Computed values

HSE06 gives CdGeCl6 (space group R-3) a calculated band gap of 2.93 eV.

PBEsol0 predicts that CuCd2GaS4 (space group I-42m) (under uniaxial strain of -1.5% in the [001] direction) has a calculated smallest direct gap of 2.492 eV.

HSE06 gives W2Ru (space group P-3m1) a volume of 15.1 Å³ per atom.

SCAN predicts that Li4Zn3 (space group I4/mmm) (remark: doubtful: it includes the strain energy of another functional's geometry) has a formation energy of -0.13 eV per atom.